DFT results

compound, space group, functional, average nearest-neighbor distance at the 6-coordinate Si site [Å]
Co2RhSiY2, "C2/m, No. 12", GGA-PBEsol, 2.449